Simulation summary

We ran HISS on Fᵢ in monoclinic hafnium dioxide (net spin 2 μB at charge +1 and 1 μB at charge 0, in a metastable form at charge +1) (remark: the same atoms are lower as another defect; the host also self-traps holes; such values missed their lab check) and found that its vertical optical ionization energy, hole to the valence band, initial charge state +1 is 2.26 eV.